Calculated properties

## low-density a-InGaZnO4 (ρ = 5.53 g/cm³), Ga atom (bonded to 4 O; 4.00 Å from the defect) at interstitial H (charge +1; as a hydroxyl; nearest metals Ga at 2.3 Å, In at 2.8 Å, In at 2.9 Å, In at 3.2 Å and In at 3.3 Å)
LAK on r²SCAN geometries results
remark: such values missed their lab check; a learned potential made the glass
C_Q(⁷¹Ga): 18.0 MHz

## (101)-oriented α-cristobalite SiO2 with 4.9 single surface silanol groups per square nanometer, etch step (*NH)SiF3 + HF(g) + H2O(g) → *NH2 + H2O(g) + SiF4(g) (HF breaking the last Si-N back bond, with H2O as the proton's relay), cell area 1.63 nm²
transition-state theory on rev-vdW-DF2//r²SCAN+rVV10 results
remark: r2SCAN+rVV10 missed its lab check on barriers; a lower path may exist
log₁₀[k(25 °C)/s⁻¹] for reaction from the adsorbed complex: -1.4
log₁₀[k(250 °C)/s⁻¹] for reaction from the adsorbed complex: 3.8
log₁₀[k(600 °C)/s⁻¹] for reaction from the adsorbed complex: 6.5